Computed values

compound, space group, functional, r²SCAN linear spin-splitting constant α_CBM [eV Å], linear spin-splitting coefficient at the valence band maximum (r2SCAN) [eV Å], valley splitting energy at the top of the valence band with the r2SCAN meta-GGA [meV]
Na2HgI4, P-4m2, r²SCAN with spin-orbit coupling, 0.41, 0.08, 0.000